Within DFT-HSE06, hydrogen in an interstitial position paired with a nitrogen dopant on an oxygen site in rhombohedral perovskite AlLaO3 (remark: the host may rearrange around N_O–H_i(+2)) is found to have a metastable trap level E_t − E_v (+3/+2) of 0.85 eV, a metastable trap depth E_c − E_t (+3/+2) of 4.62 eV, a metastable trap level E_t − E_v (+2/+1) of 1.13 eV and a metastable trap depth E_c − E_t (+2/+1) of 4.33 eV.